rev-vdW-DF2 gives the transition state for diffusion of B into the stepped Mo(321) surface (1.8 × 10¹⁴ B atoms/cm², between the preferred adsorption site and the preferred site up to 2.15 Å below the surface) a height of B relative to the top atomic plane of the clean surface of -1.25 angstrom, a B–Mo nearest-neighbour distance of 2.05 angstrom and a B Bader charge of -0.73 e.
rev-vdW-DF2 predicts that the B/Pt(111) penetration TS (2.1 × 10¹⁴ B atoms/cm², between the preferred adsorption site and the preferred site up to 2.15 Å below the surface) has a height of B relative to the top atomic plane of the clean surface of 0.18 angstrom, a B–Pt nearest-neighbour distance of 2.01 angstrom and a B Bader charge of 0.66 e.
rev-vdW-DF2 predicts that one boron atom incorporated in gamma-phase TiAl at the aluminum lattice site 2.7 Å below the (110) surface terminated by aluminum (Miller indices refer to the four-atom cell) has a height of B relative to the top atomic plane of the clean surface of -2.72 angstrom, an off-centre displacement of the boron atom of 0.04 angstrom, a B–Al nearest-neighbour distance of 2.58 angstrom, a B–Ti nearest-neighbour distance of 2.67 angstrom, a B Bader charge of -1.45 e and a Δr$_{max}$ (host atoms) of 0.16 angstrom.
rev-vdW-DF2 predicts that atomic boron incorporated interstitially just below the (111)-oriented Rh surface (B areal density 1.8 nm⁻², energetically preferred site in the top 2.15 Å of the solid) has a height of B relative to the top atomic plane of the clean surface of -0.89 angstrom, a B–Rh nearest-neighbour distance of 2.02 angstrom and a B Bader charge of 0.35 e.
rev-vdW-DF2 predicts that B_Ti in TiSi$_{2}$(131) (C54 phase, Si/Ti termination, site depth 2.8 Å) (lattice constants ordered a < b < c, boron displaced from the site upon relaxation) (remark: a host atom moved far off its site; metastable, as the impurity lies lower away from the site) has a height of B relative to the top atomic plane of the clean surface of -1.22 angstrom, an off-centre displacement of the boron atom of 2.10 angstrom, a B–Si nearest-neighbour distance of 2.07 angstrom, a B–Ti nearest-neighbour distance of 2.47 angstrom, a B Bader charge of -1.18 e and a Δr$_{max}$ (host atoms) of 1.44 angstrom.
rev-vdW-DF2 predicts that the B/Cu(111) penetration TS (2.0 × 10¹⁴ B atoms/cm², between the preferred adsorption site and the preferred site up to 2.15 Å below the surface) has a height of B relative to the top atomic plane of the clean surface of 0.97 angstrom, a B–Cu nearest-neighbour distance of 1.85 angstrom and a B Bader charge of 0.00 e.
rev-vdW-DF2 predicts that subsurface interstitial B under the Si-terminated tetragonal MoSi2(112) surface (1.2 B atoms/nm², most stable site 2.15 to 4.3 Å deep) has a height of B relative to the top atomic plane of the clean surface of -2.94 angstrom, a B–Si nearest-neighbour distance of 2.00 angstrom, a B–Mo nearest-neighbour distance of 2.40 angstrom and a B Bader charge of -1.71 e.
rev-vdW-DF2 predicts that B_Si in CsCl-type RuSi(110) (Ru/Si termination, site depth 2.1 Å) has a height of B relative to the top atomic plane of the clean surface of -1.80 angstrom, an off-centre displacement of the boron atom of 0.49 angstrom, a B–Ru nearest-neighbour distance of 2.09 angstrom, a B Bader charge of 0.13 e and a Δr$_{max}$ (host atoms) of 0.27 angstrom.
rev-vdW-DF2 predicts that a subsurface B interstitial in NiSi(111) (Ni/Si termination) (axes b < a < c, 1.3 B atoms/nm², most stable site 2.15 to 4.3 Å deep) has a height of B relative to the top atomic plane of the clean surface of -3.88 angstrom, a B–Ni nearest-neighbour distance of 2.12 angstrom, a B–Si nearest-neighbour distance of 2.13 angstrom and a B Bader charge of -0.80 e.
rev-vdW-DF2 gives B in place of one Ir atom 4.4 Å below the Ir(111) surface (B relaxes off the site) a height of B relative to the top atomic plane of the clean surface of -5.09 angstrom, an off-centre displacement of the boron atom of 1.25 angstrom, a B–Ir nearest-neighbour distance of 2.07 angstrom, a B Bader charge of 0.42 e and a Δr$_{max}$ (host atoms) of 0.08 angstrom.
rev-vdW-DF2 predicts that B in place of one Al atom 4.7 Å below the Al(111) surface (B relaxes off the site) has a height of B relative to the top atomic plane of the clean surface of -3.65 angstrom, an off-centre displacement of the boron atom of 1.89 angstrom, a B–Al nearest-neighbour distance of 2.12 angstrom, a B Bader charge of -2.86 e and a Δr$_{max}$ (host atoms) of 0.16 angstrom.
rev-vdW-DF2 predicts that B in place of one Si atom 5.6 Å below the Si-terminated ZrSi2(021) surface (axes c < a < b) has a height of B relative to the top atomic plane of the clean surface of -5.54 angstrom, an off-centre displacement of the boron atom of 0.28 angstrom, a B–Si nearest-neighbour distance of 2.10 angstrom, a B Bader charge of -1.39 e and a Δr$_{max}$ (host atoms) of 0.22 angstrom.
rev-vdW-DF2 gives substitutional B at the Si site 1.4 Å below the Si-terminated (011) surface of MnP-type RhSi (cell edges b₀ < a₀ < c₀) a height of B relative to the top atomic plane of the clean surface of -0.87 angstrom, an off-centre displacement of the boron atom of 0.51 angstrom, a B–Rh nearest-neighbour distance of 2.18 angstrom, a B–Si nearest-neighbour distance of 2.21 angstrom, a B Bader charge of -0.07 e and a Δr$_{max}$ (host atoms) of 0.17 angstrom.
rev-vdW-DF2 predicts that B in place of one W atom 1.5 Å below the W(100) surface (B relaxes off the site) has a height of B relative to the top atomic plane of the clean surface of -2.34 angstrom, an off-centre displacement of the boron atom of 0.86 angstrom, a B–W nearest-neighbour distance of 2.29 angstrom, a B Bader charge of -0.83 e and a Δr$_{max}$ (host atoms) of 1.06 angstrom.